r2SCAN+U predicts that Br2Mn7O6 (P-4m2) has a magnetisation with spins free to turn of 0.11 T and a lead of the lowest order, collinear or not, over parallel spins of 159 meV per magnetic atom. r2SCAN+U+rVV10 gives MnNbI4 (manganese niobium iodide) (P-3m1) a magnetisation with spins free to turn of 0.29 T and a net moment per magnetic atom with spins free to turn of 2.49 μB.